Calculated properties

monoclinic Bi<sub>2</sub>CuFe<sub>3</sub>Sb<sub>2</sub>Te<sub>4</sub> (space group Pm), (1,1) superlattice
functional: DFT (r2SCAN)
remark: not the ground state
mean distance from Sb to its nearest neighbour: 2.566 Å
mean distance from Bi to its nearest neighbour: 2.676 Å